We ran PBEsol on ZrTa2TiSi4 (Pmmm) and found that its longest Ta bond length in the first coordination shell is 3.025 Å.
We ran LDA on TaNbMo2Ni12 (Pmm2) (-0.75% biaxial strain in the (001) plane) and found that its longest Ta bond length in the first coordination shell is 2.572 Å and its relative change in the (001) interplanar spacing is 0.671 %.